Simulation summary

crystal; case; theory; remark; ¹⁷O NMR quadrupolar coupling parameter C_Q [MHz]
amorphous InGaZnO4 (cooled at 270 K/ps); O atom (bonded to 3 In at 2.04 to 2.15 Å), defect-free, quenched sample 8; r2SCAN with semicore states; "such values missed their lab check; a learned potential made the glass"; 4.27
non-crystalline In-Zn oxide of metal composition In:Zn = 1:1; O atom (bonded to 2 In and 2 Zn at 1.95 to 2.19 Å), quenched structure 4, no defects; r2SCAN with semicore states; "such values missed their lab check; a learned potential made the glass"; -2.75